Simulation summary

Crystal & Case & Functional & Remark & Thermodynamic threshold (T = 0 K) [eV] \\
\hline
the gas-phase dissociative ionization e⁻ + CHFBr → CFBr⁺ + H + 2 e⁻ & - & PBE0-D3(BJ)//ωB97X-D3(BJ) & not checked against measurements & 13.03 \\
the gas-phase dissociative electron attachment e⁻ + Me-amd → CH3NCNCH3 + CH3⁻ & parent molecule: the neutral radical of the N,N'-dimethylacetamidinato ligand & CCSD(T)//ωB97X-D3(BJ) & not checked against measurements & 1.06 \\
formation of the CF$_3$CHCH⁺/F⁻ ion pair in electron collisions with free CF$_3$CH=CHF molecules & parent molecule: (E)-1,3,3,3-tetrafluoropropene & ωB97M-V//ωB97X-D3(BJ) & not checked against measurements & 11.19 \\
gas-phase dissociative electron attachment e⁻ + GeH2Ph → GeH2 + Ph⁻ & - & PBE0-D3(BJ)//ωB97X-D3(BJ) & not checked against measurements & 1.78 \\
gas-phase dissociative electron attachment e⁻ + MoCl3(NEt2) → MoCl3⁻ + NEt2 & - & B2GP-PLYP-D3(BJ)//ωB97X-D3(BJ) & not checked against measurements & 0.78 \\
the gas-phase dissociative ionization e⁻ + ZnEtBr → ZnBr⁺ + C2H5 + 2 e⁻ & - & B2GP-PLYP-D3(BJ)//ωB97X-D3(BJ) & not checked against measurements & 11.50 \\
the gas-phase dissociative ionization e⁻ + SnMe3(CH2SiMe3) → SnMe2(CH2SiMe3)⁺ + CH3 + 2 e⁻ & - & PBE0-D3(BJ)//ωB97X-D3(BJ) & not checked against measurements & 8.82 \\
the gas-phase dissociative ionization e⁻ + MeCpH → C6H7 (SMILES [CH2]C1=CC=CC1) + H⁺ + 2 e⁻ & parent molecule: 1-methylcyclopentadiene & ωB97M-V//ωB97X-D3(BJ) & - & 16.92 \\
gas-phase dissociative ionization e⁻ + GaH3(OMe2) → GaH2(OMe2) + H⁺ + 2 e⁻ & - & ωB97M-V//ωB97X-D3(BJ) & not checked against measurements & 16.98 \\
the gas-phase dissociative electron attachment e⁻ + InMe2(CF3) → InMe2 + CF3⁻ & - & PBE0-D3(BJ)//ωB97X-D3(BJ) & not checked against measurements & 1.13 \\
gas-phase dissociative electron attachment e⁻ + Si(vinyl)Cl → Si(vinyl) + Cl⁻ & - & CCSD(T)//ωB97X-D3(BJ) & not checked against measurements & 0.97 \\
reaction C$_2$H(g) + e⁻ → CH(g) + C⁻(g) & parent molecule: ethynyl radical & PBE0-D3(BJ)//ωB97X-D3(BJ) & not checked against measurements & 6.32 \\
electron-impact ion-pair formation from gas-phase SiClI$_3$ giving SiI$_3$⁺ and Cl⁻ & - & CCSD(T)//ωB97X-D3(BJ) & not checked against measurements & 7.94 \\
gas-phase dissociative ionization e⁻ + SbCl2(NMe2) → SbCl(NMe2)⁺ + Cl + 2 e⁻ & - & r²SCAN-D4//ωB97X-D3(BJ) & not checked against measurements & 10.27 \\
reaction COS(g) + e⁻ → CS⁻(g) + O(g) & - & ωB97M-V//ωB97X-D3(BJ) & not checked against measurements & 6.91 \\
gas-phase dissociative electron attachment e⁻ + SnH3(OSiMe3) → SnH3 + OSiMe3⁻ & - & ωB97M-V//ωB97X-D3(BJ) & not checked against measurements & 1.13 \\
gas-phase electron-impact dissociative ionization CrS + e⁻ → Cr⁺ + S + 2e⁻ & - & CCSD(T)//ωB97X-D3(BJ) & not checked against measurements & 9.94 \\
gas-phase dipolar dissociation e⁻ + FeS → Fe⁺ + S⁻ + e⁻ & - & PBE0-D3(BJ)//ωB97X-D3(BJ) & not checked against measurements; a ground state's spin is unsure & 8.97 \\
gas-phase dissociative electron attachment e⁻ + HSCH2CH2SH → CH2CH2SH⁻ (as loosely held pieces) + SH & parent molecule: 1,2-ethanedithiol & r²SCAN-D4//ωB97X-D3(BJ) & not checked against measurements & 1.09 \\
gas-phase DI channel e⁻ + SnF$_3$(OH) → 2e⁻ + SnF$_2$(OH)⁺ + F & - & ωB97M-V//ωB97X-D3(BJ) & not checked against measurements & 13.99 \\
electron-impact ion-pair formation from gas-phase CrOCl$_3$ giving CrOCl$_2$⁺ and Cl⁻ & - & CCSD(T)//ωB97X-D3(BJ) & not checked against measurements; some of this molecule's thresholds have a large triples correction; spin-contaminated & 9.22 \\
gas-phase electron-impact dissociative ionization FeS + e⁻ → S⁺ + Fe + 2e⁻ & - & ωB97M-V//ωB97X-D3(BJ) & not checked against measurements & 13.40 \\
gas-phase ion-pair formation e⁻ + GaMe(NHMe) → Ga(NHMe)⁺ + CH3⁻ + e⁻ & - & PBE0-D3(BJ)//ωB97X-D3(BJ) & not checked against measurements & 8.98 \\
gas-phase ion-pair formation e⁻ + MoCl3(NEt2) → MoCl2(NEt2)⁺ (rearranged) + Cl⁻ + e⁻ & - & ωB97M-V//ωB97X-D3(BJ) & not checked against measurements & 7.41 \\